a-InGaZnO₄ (low density, 4.75 g/cc), O atom (bonded to 1 Ga and 2 Zn; 3.69 Å from the defect) at an O vacancy holding two H (charge +2; as one H on metal and a hydroxyl; the missing O was bonded to 1 In, 1 Ga and 1 Zn; nearest metals Ga at 1.8 Å, In at 2.1 Å, Zn at 2.6 Å, Ga at 3.1 Å and Zn at 3.8 Å)
functional: r2SCAN
remark: such values missed their lab check; a learned potential made the glass
¹⁷O C_Q: 4.61 MHz
η (EFG): 0.56